a Si dangling bond with N_3 back-bonding and an added Br, near the SiO₂-on-Si₃N₄ interface (depth in a-Si₃N₄ = 6.8 Å, relative to interface 1) was studied in r2SCAN meta-GGA (remark: one site in one model; shallow levels aren't counted; a lower structure may be missing), where its stable charge across the gap of amorphous Si3N4 equals 0.00 e.